monoclinic HfO2, niobium–carbon defect pair (Nb_{Hf}–C_{O}), charge -2, spin 1/2, on the O site with 4 Hf at a mean 2.20 Å, about C1 symmetry, nucleus: Hf with 7 O at 2.05 to 2.27 Å, 3.43 Å from the atom with the most spin by r²SCAN on HSE06 geometries (remark: hardly checked against measurements for such a metal; the isotropic part lacks core polarization) -> A_iso(¹⁷⁷Hf) 10.2 MHz, axial part (A∥ − A_iso)/2 of the ¹⁷⁷Hf hyperfine tensor -0.22 MHz